When a (111)-oriented surface of cubic VZn3 (Pm-3m) (8.7 Å film) is calculated with AM05, the DOS near E_F (about ±0.2 eV) is 1.140 states/eV per atom.